[DFT (r2SCAN)] amorphous InGaZnO4 of low density (5.24 g/cm³), O atom (bonded to 1 In and 2 Ga; 3.53 Å from the defect) at an O vacancy holding one H (charge -1; as H on metal; the missing O was bonded to 2 Ga and 1 Zn; nearest metals Zn at 1.5 Å, Ga at 1.7 Å, Ga at 2.1 Å, In at 3.3 Å and In at 3.8 Å) (remark: not checked against measurements; a learned potential made the glass; metals trap two of the electrons, and in HSE06 such forms are almost never as stable as charge +1; without the cell's charged background, about 0.2 eV higher per unit of positive charge; with the core hole its sign may differ): ΔEB(O 1s, initial state) with respect to the pristine-film O average = 0.29 eV, O 1s binding energy shift in the initial-state approximation, relative to the same atom without the defect = 0.06 eV
[transition-state theory on r2SCAN-D4//PBE0-D3(BJ)] gas-phase reaction Sn(OEt)4 + HF → SnF(OEt)3 + EtOH (remark: not checked against measurements; the saddle lies below the separated products; the reactants first form a complex; the barrier from the reactants' complex may be much higher): log10 of the pseudo-first-order rate constant in s⁻¹ at 100 Pa of co-reactant and 300 °C = 6.7, log10 of the pseudo-first-order rate constant in s⁻¹ at 100 Pa of co-reactant and 400 °C = 6.1
[r2SCAN+rVV10//rev-vdW-DF2] H-transfer step from adsorbed CH3NHC to the Ir(111) surface, CH3NHC* → CH3NC* + H* (remark: not checked against measurements): reaction energy for separately adsorbed reactants and products = 0.37 eV
[DFT (PBEsol)] hydroxyl-terminated monoclinic HfO2(-111) with 2.3 terminal and 2.3 bridged OH per nm², band of the bend of OH bonded to two Hf (the higher in wavenumber of 2 such; one mode per cell) at the reacting site before the step Mo(CO)6 → Mo(CO)5* + CO, 1.3 nm² surface cell (remark: such values missed their lab check in r2SCAN+rVV10): harmonic frequency = 1147 cm⁻¹
[LAK on r2SCAN geometries] amorphous oxide of Ga and Zn in the atomic ratio 1:2, O atom (bonded to 3 Zn; 2.55 Å from the defect) at an O vacancy (charge 0; the missing O was bonded to 1 Ga and 3 Zn; nearest metals Zn at 1.5 Å, Ga at 1.7 Å, Zn at 2.0 Å, Zn at 3.1 Å and Zn at 3.2 Å) (remark: such values missed their lab check; a learned potential made the glass): oxygen-17 quadrupolar coupling C_Q = 4.67 MHz
[r2SCAN+rVV10] La-doped monoclinic ZrO2 (P21/c) with La on 6.25% of cation sites and charge-compensating vacancies on 1.56% of O sites, coherent with the (001) plane of the polar phase at 0% biaxial strain, in its own most stable orientation, one SQS supercell (Zr30La2O63): mean La charge state from Bader partitioning, positive for electron loss = 2.13 e, mean Zr charge state from Bader partitioning, positive for electron loss = 2.68 e, mean O charge state from Bader partitioning, positive for electron loss = -1.34 e
[HSE06 on r2SCAN+rVV10 geometries] a vacancy of N at the 180° domain wall on (21-30) in wurtzite AlN, an IDB* with a kink every 2½ cells, whose step moves those kinks, charge +1, one defect per 123 Å² of wall (remark: not checked against measurements; uncorrected for its images' field, which can attract the wall): defect binding energy at the domain wall, where positive values favour binding = 0.222 eV, defect energy offset between the two domains, magnitude = 0.000 eV
[PBEsol + Landauer transport] the Σ33 (714)[11-2] symmetric tilt grain boundary in fcc Cu (remark: the same calculation in r2SCAN missed its lab check): Sharvin-corrected specific resistance = 0.127 fΩ m², R̄ = 12.8 %, Landauer conductance per unit cross-sectional area = 1.010 ×10¹⁵ S/m²
[r2SCAN+rVV10] silicon-doped HfO2 in the polar Pca2_1 phase, Si on 6.25% of cation sites, (111)-oriented film at +1% epitaxial strain, biaxial, one Hf30Si2O64 special quasirandom structure, uniform switching through the t-phase (remark: not checked against measurements; the tetragonal structure is distorted): energy of the switched state relative to the initial state, with the dopant sites unchanged = 3.9 meV per formula unit, ½ΔP on switching, c-axis component = 35.8 μC/cm2, Ps along the film normal = 20.7 μC/cm2
[rev-vdW-DF2] otherwise clean GaN(10-10), band of the N-H stretch of NH bonded to three Ga (one mode per cell) at the reacting site before the step H* + H* → H2(g) (at two bonded surface atoms (Ga-H and N-H)), 1.3 nm² surface cell: mean bond distance of the stretching bonds = 1.030 Å
[ωB97X-D3(BJ)] gaseous WCl(NH2)⁺, quartet, cation of: amidochlorotungsten: zero point energy (ZPE) = 0.721 eV, lowest harmonic vibrational frequency = 123 cm⁻¹, largest harmonic wavenumber = 3578 cm⁻¹
[DFT (PBEsol)] otherwise H-covered Si(001)-2×1, band of the twist of SiH2 bonded to two Si (mixed with the rock of SiH3 bonded to Si; wag of SiH2 bonded to two Si; one mode per cell) at the reacting site after the step Si2H6(g) → Si2H5* + H* (at the two atoms of one dimer (bare Si and bare Si)), 2.4 nm² cell (remark: not checked against measurements; the product may have lower forms; rough, from few k-points): sum of the two in-plane components of the infrared intensity per cell = 110 km/mol
[DFT (PBEsol)] α-cristobalite SiO2(101) with a single-silanol density of 4.9 nm⁻², band of the Si-O stretch of OH bonded to Si (mixed with the bend of OH bonded to Si; motion of the slab's own bonds; one mode per cell) at the reacting site before the step O-H* + SiMe3Cl → O-SiMe2Cl* + CH4, 1.6 nm² surface cell: mean bond distance of the stretching bonds = 1.642 Å
[ωB97M-V/SMD//B3LYP-D4] aqueous Si(NH2)3-NHSi(CH3)3 + HF + H3O⁺ reaction (Si–N cleavage, SiCN cluster model), 3 extra explicit H2O, [preassociated etchant] = 1 M, associative mechanism (remark: this method missed its lab check): ΔG(INT3, adduct) vs. separated reactants at 25 °C = -160.0 kJ mol⁻¹, ΔG_TS4 relative to the sum of the isolated reactants (H transfer, T = 25 °C) = -130.8 kJ mol⁻¹, ΔG(separated reactants → adduct Int4) at 25 °C = -131.4 kJ mol⁻¹, Gibbs energy of the hydrogen-transfer transition state TS5 referenced to infinitely separated reactants at 25 °C = -118.1 kJ mol⁻¹, G_rel of the 5th intermediate (adduct, T = 25 °C, referenced to separated reactants) = -148.0 kJ mol⁻¹, Gibbs energy ΔG of transition state 6 (silicon–nitrogen bond cleavage) at 25 °C referenced to the reactants at infinite separation = -114.1 kJ mol⁻¹
[hybrid DFT (HSE06)] an O vacancy near the interface of amorphous HfO2 on amorphous InGaZnO4, 4.0 Å into the amorphous InGaZnO4 from interface 1, at a site bonded to 3 Ga (remark: one site in one model; one charge is only metastable; the glass itself may hold the carrier; includes a wider rearrangement of the stack; not converged with the cell's size; a lower structure may be missing; this method missed its lab check): +2/+1 CTL referenced to the VBM of amorphous InGaZnO4 = 3.56 eV, Ec − E(+2/+1), amorphous InGaZnO4 = -0.93 eV, +2/+1 CTL referenced to the VBM of amorphous HfO2 = 3.31 eV, Ec − E(+2/+1), amorphous HfO2 = 2.24 eV, +2/0 CTL referenced to the VBM of amorphous InGaZnO4 = 2.80 eV, Ec − E(+2/0), amorphous InGaZnO4 = -0.18 eV
[DFT (r2SCAN)] Hf0.5Zr0.5O2:(Al,Ta) in the polar Pca2₁ phase, on 6.25% and 6.25% of cation sites respectively, cell and ions relaxed to zero stress, single Hf14Zr14Al2Ta2O64 SQS cell (remark: not checked against measurements): K_VRH = 188 GPa, shear modulus (Voigt–Reuss–Hill average) = 101 GPa
[ωB97M(2)//PBE0-D3(BJ)] gas-phase reaction Sr(hfac)2 + H2O → Sr(OH)(hfac) + Hhfac, hfac: hexafluoroacetylacetonato (remark: not checked against measurements): ΔrH(298 K) = 150.8 kJ mol⁻¹
[B2GP-PLYP-D3(BJ)//ωB97X-D3(BJ)] gas-phase dissociative ionization e⁻ + BH(NHMe)2 → BH(NHMe) + NHMe⁺ (rearranged) + 2 e⁻ (remark: not checked against measurements): 0 K thermochemical limit for the reaction = 11.14 eV
[RPBE//r2SCAN+rVV10] clean Ge-terminated Si(001)-(2×1), reaction In (second layer) + Ge (top layer) → In (top layer) + Ge (second layer) (direct exchange between the top two layers; the two bonded atoms swap places directly, with no adatom or vacancy to help), 2.36 nm² supercell (remark: not checked against measurements): reaction energy = -0.68 eV
[PBEsol (partly with r2SCAN force constants) + T-matrix and Boltzmann transport] cubic indium phosphide (space group F-43m), hydrogen interstitial (H_i), q = +1, defect density 1×10²⁰ cm⁻³, without phonon-carrier scattering (remark: the same calculation in r2SCAN missed its lab check on dopants that give free carriers; the defect's scattering is probably a little low; rough, as an atom is too loosely held to be harmonic): mean phonon-defect scattering rate τ⁻¹ at a frequency of 0.5 THz = 0.55 ns⁻¹, mean phonon-defect scattering rate τ⁻¹ at a frequency of 1 THz = 71 ns⁻¹, mean phonon-defect scattering rate τ⁻¹ at a frequency of 1.5 THz = 48 ns⁻¹, mean phonon-defect scattering rate τ⁻¹ at a frequency of 2 THz = 39 ns⁻¹, mean phonon-defect scattering rate τ⁻¹ at a frequency of 3 THz = 9.3 ns⁻¹
[r2SCAN+rVV10//rev-vdW-DF2] the reaction SiOC(CH3)(CHC(CH3)(O))* → acac* + Si* on Rh(211), acac: acetylacetonate (remark: not checked against measurements; the slab's lower magnetic state isn't used): reaction energy for separately adsorbed reactants and products = 0.37 eV
[r2SCAN+rVV10] bare Co(0001), inhibitor layer of acetylacetone (enol) (bound by Hacac → C5H7O2* + ½ H2), 1.47 nm² cell, 0.7 molecules per nm²: mean C-Co bond length to the surface = 2.17 Å, mean O-Co bond length to the surface = 2.03 Å, mean charge of a molecule's largest adsorbed fragment from Bader analysis = -1.12 e, difference in cell dipole moment, inhibited minus uninhibited surface (positive if its positive end points outward) = 0.67 e Å
[ωB97X-D3(BJ)] the gas-phase protolysis TiF4 + HCOOH → Ti(HCOO)F3 + HF: activation entropy at 298 K and 1 bar relative to the separated reactants on the singlet surface = -154.3 J/(mol K), zero-point energy correction to the activation enthalpy from separated reactants (singlet pathway) = 0.3 kJ mol⁻¹
[transition-state theory on r2SCAN+rVV10] fluorosilicate glass (SiOF) with 7% F (modelled as Si36F8O68), reaction Si-F + HCl → Si-Cl + HF of one molecule with one Si-F bond, at one 1.58 Å bond picked for a low transition state, with the attacked Si bonded to F at 1.58, O at 1.61, O at 1.61 and O at 1.61 Å, and the leaving F to 1 Si (remark: not checked against measurements; the glass is a bond-switching model; no tunnelling or back reaction): log10(A/s⁻¹) at 900 °C (ZPE term included in A) = 12.0
[r2SCAN-D4//ωB97X-D3(BJ)] gas-phase ion-pair formation e⁻ + GeF4(NHMe2) → GeF4⁻ + HNMe2⁺ + e⁻ (remark: not checked against measurements): 0 K thermochemical limit for the reaction = 7.42 eV
[HSE06 + transition-state theory with a kT/h prefactor] intact Si–Si bond close to the Si4O5N2/Si(001) interface, 1.0 Å into the Si from interface 1, total charge 0, reaction: among the atoms of Si-Si + HCl, a step that breaks Si-Si and Cl-H and forms Si-H, Si-Cl and Si-H (remark: one path at one site in one model; a more direct path may be much lower; not checked against measurements): log10 of the zero-point-energy-corrected forward reaction frequency in Hz (s⁻¹) at 125 °C = -1.6, log10 of the zero-point-energy-corrected forward reaction frequency in Hz (s⁻¹) at 400 °C = 4.6, zero-point-corrected log10 of the reverse reaction rate in s⁻¹ at 125 °C = 2.6, zero-point-corrected log10 of the reverse reaction rate in s⁻¹ at 400 °C = 7.1
[PW6B95-D3(BJ)//ωB97X-D3(BJ)] gas-phase ligand exchange between CuCl and SiH2I2 to form CuI and SiH2ClI (remark: not checked against measurements): activation enthalpy at 298 K relative to the separated reactants on the singlet surface = -46.0 kJ mol⁻¹
[RPBE//r2SCAN+rVV10] Ge(100)-(2×1), with one F on each dimer atom, etch step (*Ge)GeF3 + HF(g) → *GeH + GeF4(g) (HF breaking the last Ge-Ge back bond; once the site has reacted with 2 F2), 1.28 nm² cell (remark: r2SCAN+rVV10 missed its lab check on barriers; a higher saddle may lie on the way; may include the relief of strain in an etched pit; the by-product is still bonded): Ea,rev (from adsorbed products) = 1.18 eV
[DFT (r2SCAN)] C (space group Fd-3m), in biaxial tension in (110), equal strains in the plane, free along its normal: εzz at εxx = εyy = 0.8% = -0.1 %, εzz at εxx = εyy = 2% = -0.2 %, εzz at εxx = εyy = 4% = -0.4 %, εzz at εxx = εyy = 6% = -0.5 %, εzz at εxx = εyy = 8% = -0.6 %, εzz at εxx = εyy = 10% = -0.7 %
[r2SCAN-D4/SMD//B3LYP-D4] H3PO4-mediated Ge–O bond scission in the GeO2 model cluster GeCl(OH)2-OGeH3 in water, 3 additional explicit water molecules, 1 M etchant, associative mechanism (remark: this method missed its lab check; rough, as its top isn't a saddle): overall free-energy barrier ΔG‡ (25 °C, largest climb from the reactants or any earlier minimum) = 29.7 kJ mol⁻¹, log₁₀(k_TST/s⁻¹) per bond (25 °C, [etchant] = 1 M) = 7.6
[PBE0-D3(BJ)] gaseous Nb(NH2)5: μ = 0.23 D, ε_HOMO = -6.51 eV, calculated ε_LUMO − ε_HOMO = 5.56 eV, E_ZPE = 334.2 kJ mol⁻¹, S°_298 = 414 J/(mol K), strongest infrared absorption peak, harmonic wavenumber = 667 cm⁻¹
[ωB97M(2)//PBE0-D3(BJ)] gas-phase reaction V(NtBu)(OtBu)3 → V(NtBu)(OH)(OtBu)2 + Me2C=CH2 (remark: not checked against measurements): Δ‡H at 298 K (one step) = 224.6 kJ mol⁻¹